Simulation summary

[Bi(NH₃)₄(H₂O)₄]³⁺ dissolved in water, distorted dodecahedral, singlet by ωB97M-V/SMD//B3LYP-D4 with no outer waters -> lowest Wiberg bond order from Bi to ammonia 0.35, highest Wiberg bond order from Bi to ammonia 0.46, lowest Wiberg bond order from Bi to water 0.07, highest Wiberg bond order from Bi to water 0.17